First-principles data

formula, symmetry, case, method, result
LuH3, P-3c1, "neutral H vacancy (next to 9 H and 3 Lu), 24-atom cell", DFT (PBEsol), calculated energy separation between the highest filled and lowest empty states 0.000 eV
Ag2InGaSe2Te2, C2, "Sb substituting for Se, 1 in 8", DFT (r2SCAN), lattice parameter along the a axis 8.896 Å; cell length b 11.97 Å; c 6.215 Å; average distance from the impurity site to the 4 nearest atoms 2.723 Å; atomic volume change ΔΩ/Ω_0 1.065 %